Calculated properties

Q: What does ωB97M(2) with measured sublimation enthalpies give for the reaction MoO2(acac)2(g) + 1/2 N2O(g) → Mo(s) + 7/2 CH3CHO(g) + 3 CO(g) + 1/2 N2(g) (acac: acetylacetonate) (remark: the same calculation in ωB97M-V missed its lab check)?
A: The enthalpy change of the reaction at 298 K is 3.11 eV.